DFT results

chalcopyrite MgSiP2
functional: DFT-r2SCAN
mean on site force constant (Mg): 101 N/m
mean on site force constant (Si): 242 N/m
mean on site force constant (P): 189 N/m

Ce2Br5 (P21/m)
functional: r2SCAN+U
volume: 32.8 Å³ per atom

tetragonal MgRuSbO6 (P4_2nm)
functional: DFT-r2SCAN
rms displacement along one axis at 0 K (Mg): 0.049 Å
rms displacement along one axis at 0 K (Ru): 0.029 Å
rms displacement along one axis at 0 K (Sb): 0.029 Å
rms displacement along one axis at 0 K (O): 0.053 Å

rhombohedral HgGaSbTe (R3m), conduction electrons
functional: HSE06 with spin–orbit coupling
Seebeck coefficient at 300 K (doping 1e+18 per cm³): -93 μV/K
Seebeck coefficient at 300 K (doping 1e+19 per cm³): -36 μV/K

tetragonal SrNi2P2 (I4/mmm)
functional: DFT-r2SCAN
volume: 16.8 Å³ per atom

Heusler Ru2MnSi (Fm-3m)
functional: DFT-r2SCAN
mean phonon frequency (Ru): 185 cm-1
mean phonon frequency (Mn): 258 cm-1
mean phonon frequency (Si): 295 cm-1

rhombohedral CdGaAsS (R3m), for T = 600 K
functional: DFT-r2SCAN
lattice thermal conductivity (a): 6.3 W/(m K)
lattice thermal conductivity (b): 6.3 W/(m K)
lattice thermal conductivity (c): 5.2 W/(m K)

RbSr4(BO3)3 (Ama2), electrons
functional: HSE06 with spin–orbit coupling
Seebeck coefficient at 300 K (doping 1e+18 per cm³): -395 μV/K
Seebeck coefficient at 300 K (doping 1e+19 per cm³): -206 μV/K
Seebeck coefficient at 300 K (doping 1e+20 per cm³): -65 μV/K

cubic PtIn6Si2O9 (Fm-3m)
functional: DFT-r2SCAN
remark: without LO-TO splitting
highest zone-center phonon frequency: 873 cm⁻¹

rhombohedral HgP2 (R3m)
functional: r2SCAN+rVV10
spontaneous polarisation: 1.6 μC/cm²
switching barrier upper bound: 3.4 meV/atom
polar well depth upper bound: 2.2 meV/atom
non-polar reference's energy above the crystal: 2.2 meV/atom

KCrO3Cl (P21/c), holes
functional: r2SCAN with spin–orbit coupling
remark: The holes are so heavy that they may hop rather than move in bands, which the calculation assumes
Seebeck coefficient at 300 K (doping 1e+18 per cm³): 783 μV/K
Seebeck coefficient at 300 K (doping 1e+19 per cm³): 585 μV/K
Seebeck coefficient at 300 K (doping 1e+20 per cm³): 386 μV/K
Seebeck coefficient at 300 K (doping 1e+21 per cm³): 182 μV/K

tetragonal Ba(OH)Br·2H2O (P4/nmm)
functional: r2SCAN and r2SCAN+rVV10
electronic permittivity: 2.89
ionic permittivity: 3.92
refractive index: 1.70
birefringence: 0.052
reflectance below the gap: 0.067
electronic polarisability: 11.0 Å³ per formula unit